crystal; case; theory; distance between Sc and its nearest neighbor O in the +1 charge state [Å]; off-center displacement of Sc (charge state +1) [Å]
cubic perovskite strontium titanium oxide; Sc substituting for Sr; DFT-HSE06; 2.04; 0.78